Crystal; Symmetry; Theory; Ag–neighbour distance averaged over the 2 closest atoms [angstrom]
LiAgP2; Cc; PBEsol; 2.428